formula  space group  case  theory  remark  result
cubic boron nitride (111)  F-43m, no. 216  18.8 Å slab with stepped termination, surface cell a = 5.11 Å, b = 5.11 Å, γ = 60°  DFT-r2SCAN  may depend on the slab's thickness; the slab has begun to turn into another phase; may be a surface state  depth of the highest filled level below the vacuum level (the lower of its 2 distinct values) 2.11 eV; depth of the highest filled level below the vacuum level (the higher of its 2 distinct values) 3.77 eV
cubic silicon  Fd-3m, no. 227  cleavage fracture on a (111) plane decorated with As_Si substitutional defects, 7.8 As nm⁻² = 1 As per 2D primitive cell, cell charge q = 0, layer spacing d = 2.36 Å at the cut, As-bearing surface relaxed after cleavage  DFT-r2SCAN  may be a surface state  depth of the highest filled level below the vacuum level (of the face with As) 5.20 eV
cubic calcium fluoride (100)  Fm-3m, no. 225  fluorite-type structure, 16.3 Å slab, stepped termination in a 3.84 × 7.69 Å cell  DFT-r2SCAN  may depend on the slab's thickness; may be a surface state  depth of the highest filled level below the vacuum level 8.63 eV